Calculated properties

At the r2SCAN level, the (010) face of monoclinic Co2Ge3 (C2/c, no. 15) (d_slab = 7.4 Å) shows a work function of 4.5 eV.
According to PBEsol+DMFT, Hg_Al in Heusler MnFe2Al (Fm-3m, no. 225) (site fraction 1/8) (remark: not the ground state) has a largest lasting moment of a d shell in the paramagnet of 2.439 μB and a largest instantaneous moment of a d shell of 2.875 μB.